compound & system & functional & remark & E$_{vac}$ − E$_{VBM}$(bulk) averaged over both surfaces [eV] \\
\hline
free-standing ZrO$_{2}$ slab (parent phase: monoclinic P21/c, orientation: (001), cation layers: 8) & with 2 × (O replaced by 2 F) on each face per 27 Å² cell & one-shot HSE06 on r2SCAN+rVV10 orbitals and geometries & this method missed its lab check; the k-mesh can miss a band edge & 10.07 \\